Computed values

Compound; Space group; Case; Method; Remark; Result
cobalt disilicide; Fm3̄m, No. 225; Ar on the Co site; PBEsol; not checked against measurements; "formation energy relative to the most stable Ar site in the extreme Co-rich limit, where a native defect has zero formation energy 0.00 eV; formation energy relative to the most stable Ar site in the extreme Si-rich limit, where a native defect has zero formation energy 0.00 eV; E_f − E_f,min for Ar sites at mid-range chemical potentials 0.00 eV"
gas-phase dissociative electron attachment e⁻ + Mo(NtBu)2(OH)2 → Mo(NtBu)(OH)2⁻ + NtBu; -; -; PBE0-D3(BJ)//ωB97X-D3(BJ); not checked against measurements; 0 K thermochemical threshold energy 3.69 eV
reaction Ru(CH3)Cp(CO)2* + H* → Ru(CH3)(CO)2* + CpH* on Ru(0001); -; -; optB88-vdW//rev-vdW-DF2; "the same calculation in rev-vdW-DF2 missed its lab check; only an estimate, as no saddle converged"; energy barrier measured from the isolated adsorbed reactants 0.96 eV
AlH₂(N(CH₃)₃) adsorbate on Rh(111); -; -; rev-vdW-DF2; this method missed its lab check; formation energy relative to Al(s), CH₄(g), NH₃(g) and H₂(g) -0.99 eV
gaseous Ga(CF3); -; name: (trifluoromethyl)gallium; ωB97M-V//ωB97X-D3(BJ); -; "energy change on structural relaxation of the cation after vertical ionization -0.68 eV; E(anion, optimized) − E(anion, neutral geometry) -0.08 eV"
gaseous LaCl3(PH3); -; name: trichloro(phosphine)lanthanum; ωB97M-V without VV10//ωB97X-D3(BJ); not checked against measurements; average static electronic dipole polarizability 17.2 Å3
a-SiO₂ with a surface OH coverage of 4.1 per nm²; -; "tricarbonyl(trimethylenemethane)ruthenium adsorbed on a full inhibitor layer of (dimethylamino)trimethylsilane (bound by SiMe3(NMe2) + H* → SiC3H9* + C2H7N; 2.8 per nm²), 1.45 nm² cell"; r2SCAN+rVV10; "not checked against measurements; one patch of a glass that a learned potential made; the slab has a lower form"; molecular E_ads, negative for exothermic adsorption -0.53 eV
V_O + H near the interface of a-HfO₂ on a-In₃GaZn₂O₈; -; 0.5 Å into the amorphous In3GaZn2O8 from interface 1; HISS; "one site in one model; the passivant doesn't stay bonded at the defect; the same calculation in HSE06 missed its lab check"; E_t − E_v (+3/+1), a-In₃GaZn₂O₈ 2.18 eV
an adlayer of C6H6 on Si-terminated Mo3Si(110); -; 2.03 nm² cell; r2SCAN+rVV10//rev-vdW-DF2; not checked against measurements; ΔE_ads per adsorbate (mean, 3.4 nm^-2, negative = exothermic) -0.58 eV
low-density amorphous InGaZnO₄ (4.75 g/cm³); -; "O atom (bonded to 1 In, 1 Ga and 1 Zn; 3.63 Å from the defect) at interstitial H (charge -1; as a hydroxyl; nearest metals Ga at 2.4 Å, In at 2.5 Å, Zn at 2.7 Å, In at 2.9 Å and In at 3.0 Å)"; r²SCAN; "such values missed their lab check; a learned potential made the glass; metals trap two of the electrons, and in HSE06 such forms are almost never as stable as charge +1"; "C_Q(¹⁷O) 3.97 MHz; electric-field-gradient (EFG) asymmetry η 0.81"
CHCHCH* → C₂H₂* + CH* reaction on silicon-terminated PtSi(011) (axes b < a < c); -; -; r2SCAN+rVV10//rev-vdW-DF2; "the same calculation in rev-vdW-DF2 missed its lab check; the surface itself rearranges"; intrinsic activation energy of the surface step, from the adsorbed reactant 2.62 eV
gaseous B(CH2Ph)Cl2; -; name: (benzyl)dichloroborane; r2SCAN-D4//ωB97X-D3(BJ); not checked against measurements; "adiabatic electron affinity E_ea 0.52 eV; vertical photodetachment energy of the anion 1.45 eV"